Crystal, Symmetry, Case, Theory, Remark, Result
pair of neutral Ar and In atoms in vacuum, -, "most stable electronic state found, E = 0 for the dissociated atoms", scalar-relativistic CCSD(T), not checked against measurements, interatomic potential at 1.3 Å 46.77 eV; interatomic potential at 1.4 Å 32.59 eV; interatomic potential at 1.5 Å 22.69 eV; interatomic potential at 1.6 Å 15.83 eV; interatomic potential at 1.8 Å 7.806 eV; interatomic potential at 2 Å 3.938 eV
otherwise H-covered Si(110), -, "loss peak (mostly the symmetric Si-H stretch of SiH3 bonded to Si) in the infrared difference spectrum (after less before, reacting groups only, field normal to the surface, 20 cm-1 line width) of the step SiH3* → SiH* + H2(g) (at two bonded surface atoms (Si-SiH3 and Si-H)), 1.3 nm² cell", r2SCAN+rVV10, the product may have lower forms, harmonic frequency 2190 cm^-1
"Ru(0001), with a full layer of H in fcc hollows versus amorphous SiO2 with 4.1 OH per nm²", -, "initial uptake of HfCl4 after the inhibitor (dimethylamino)trimethylsilane (100 Pa; a full layer wherever it stays), 10 Pa precursor partial pressure", transition-state theory on r2SCAN+rVV10 (no better than guessing on published processes), "this method missed its lab check on sticking probabilities; first steps on ideal surfaces, not a film's selectivity; one patch of a glass that a learned potential made; the limits are for a further step that takes 1 s or no time; the slab has a lower form; this approach missed its lab check on selectivity; uptake on SiO2 may be too high", lower limit of log10 of the uptake rate on H-covered Ru over that on SiO2 (150 °C) -1.6; lower limit of log10 of the uptake rate on H-covered Ru over that on SiO2 (250 °C) -3.5; upper limit of log10 of the uptake rate on H-covered Ru over that on SiO2 (150 °C) 2.7; upper limit of log10 of the uptake rate on H-covered Ru over that on SiO2 (250 °C) 2.3
θ-Al2O3, #12, "nearest-neighbor H_{i}–H_{i} pair, q = 0, point group Cs", RPBE at r2SCAN's lattice, -, H-H bond distance at the defect site 0.742 Å
bare molybdenum(110), -, "MoO2Cl2 adsorbed on a full inhibitor layer of acetic acid (bound by AcOH → C2H3O* + O* + ½ H2; 3.9 per nm²), less one molecule per cell,, cell footprint 1.54 nm²", r2SCAN+rVV10, not checked against measurements, "molecular E_ads, negative for exothermic adsorption -2.67 eV"
wet-etch step in which aqueous HF2⁻ breaks the Ge-Si bond of the SiGe cluster model GeH(GeH3)(SiH3)-SiH3, -, "adduct-free direct pathway, 1 M etchant, 3 added explicit waters", r2SCAN-D4/SMD//B3LYP-D4, this method missed its lab check, "Gibbs free energy of the reactant complex relative to the separated reactants at 25 °C 27.8 kJ mol⁻¹; Gibbs energy of the transition state relative to the separated reactants (Si-F forms, Ge-F forms, Ge-Si breaks and H transfer, 25 °C) 167.8 kJ/mol; relative free energy of the product complex (PC) at 25 °C, with the sum of the isolated reactants set to zero 37.5 kJ mol⁻¹"
"H transfer to the surface, AlH2(N(CH3)3)* → AlH(N(CH3)3)* + H*, on Al-terminated Al3Ti(110)", -, -, harmonic transition-state theory on r2SCAN+rVV10//rev-vdW-DF2, the same calculation in rev-vdW-DF2 missed its lab check on barriers, log₁₀ of the forward rate constant kf (s⁻¹) at 200 °C 8.5; log₁₀ of the forward rate constant kf (s⁻¹) at 300 °C 9.4; log₁₀ of the forward rate constant kf (s⁻¹) at 400 °C 10.0; base-10 logarithm of the per-site reverse rate constant in s⁻¹ at 300 °C and unit coverages 10.9
amorphous In-Ga-Zn oxide (In:Ga:Zn = 1:3:6), -, "Zn atom (neighbours O at 1.95, 1.97, 1.99 and 2.05 Å; nearest metal Zn at 3.03 Å; 4.53 Å from the defect) at an O vacancy (charge +1; the missing O was bonded to 2 Ga and 2 Zn; nearest metals Ga at 1.8 Å, Zn at 1.9 Å, Ga at 2.4 Å, Zn at 2.4 Å and Ga at 3.5 Å)", HSE06 on r2SCAN geometries, a learned potential made the glass; this form is never the stable one in HSE06, s-projected atomic spin population (PAW sphere) 0.002 electrons; atomic p spin population (PAW sphere) 0.001 electrons; d contribution to the atomic spin moment inside the PAW sphere 0.001 electrons
amorphous InGaZnO4 containing an O_i defect, -, "at a site where it rests at charge 0 as a peroxide ion, with O bonded to Ga at 1.99 Å, Zn at 2.06 Å, In at 2.30 Å, and O bonded to Zn at 1.99 Å, Zn at 2.20 Å, Fermi level at the conduction band minimum, against ½O2", HSE06, "a learned potential made the glass; not checked against measurements, and a related check on crystals missed; a single hole may be bound too weakly; one site in one model", ΔEf (charge -1) 0.06 eV
B4C, Cm, interstitial Ta, r2SCAN with HSE06 band edges, a lower state may be missing; a charge may not be stable, "zero-phonon line (ZPL) for hole capture at q = 0 2.35 eV; dFC (hole capture, initial charge state 0) 0.19 eV; avg. phonon energy (h⁺ capture at q = 0) 116 meV; classical energy barrier for hole capture by multiphonon emission at charge 0 6.09 eV; PL FWHM (300 K, hole capture, initial charge 0) 0.35 eV"
silicon on the indium site with added hydrogen near the interface of a-Al2O3 on a-In3GaZn2O8, -, at a depth of 2.3 Å in amorphous In3GaZn2O8 from interface 1, HISS, one site in one model; shallow levels aren't counted; includes a wider rearrangement of the stack, only stable charge state within the gap of amorphous In3GaZn2O8 2 e
anion-substituted wurtzite Al0.75Sc0.25N with 2.08 C and 2.08 O atoms per 100 anion sites, -, "cell and ions relaxed to zero stress, single Al36Sc12CN46O SQS cell", r2SCAN+rVV10, -, "longitudinal bulk acoustic wave velocity along the c axis, open circuit 9.30 km s⁻¹"
fcc Ir(111) / δ-Ni2Si(010) junction, -, "sequence from the lowest layer up, 11:2 near-coincidence of surface cells, strains within 2%, 1° rotation between one crystal's close-packed rows and the next's", PBEsol, the same calculation in r2SCAN missed its lab check; an idealized interface, work of adhesion between the lower Ir and the upper Ni2Si 4.49 J m⁻²
"Te-doped InP (F-43m, 6.25% of P sites substituted, 1.2×10²¹ cm⁻³)", -, "neutral dopants in a periodic supercell, lattice constants fixed at the undoped r2SCAN+rVV10 values, without SOC", TASK on r2SCAN geometries, not checked against measurements; the sampled k-points may miss some valleys, Fermi level position above the CBM 0.857 eV
"Ru-on-Ru(10-15) thermal ALD (precursor: Ru(acac)2(CO)2, first co-reactant: O3, second co-reactant: H2)", -, "doses: 10 Pa for 2 s then 100 Pa for 10 s then 100 Pa for 10 s, with 5 s purges, acac: acetylacetonate", a mean-field microkinetic model on RPBE//rev-vdW-DF2 (worse than guessing on published processes), "this model missed its lab check; every site acts as a step edge in the model; the precursor already loosens a ligand as it lands; the model has no sink for the precursor's carbon, so any that stays limits growth; etching; that may be false, as this functional puts deposition too far uphill; etching may be this functional's error", net Ru atom uptake per ALD cycle at 200 °C -0.29 atoms/nm²; net Ru atom uptake per ALD cycle at 300 °C -170 atoms/nm²
cubic Al2Ca, #227, off-center Cl on the Al site, RPBE, not checked against measurements, "formation energy above that of the most favorable Cl site, at the Al-rich extreme where the formation energy of a native defect falls to zero 0.68 eV; formation energy above that of the most favorable Cl site, at the Ca-rich extreme where the formation energy of a native defect falls to zero 0.00 eV; formation energy relative to the most stable Cl site, at the midpoint of the chemical potential range 0.00 eV"